Computed values

r2SCAN+rVV10 predicts that C9H6N12S4Zn4 [R3m] has an energy above the ground-state hull of 216 meV/atom, a cohesive energy per atom of 4.68 eV per atom and a ρ_calc of 2.45 g/cm³.
DFT-HSE06 gives Ca3Mn2CmO8 [P4mm] a largest site-projected moment magnitude in the curium atomic spheres of 6.28 μB and a largest unsigned sphere-projected magnetic moment among manganese sites of 3.10 μB.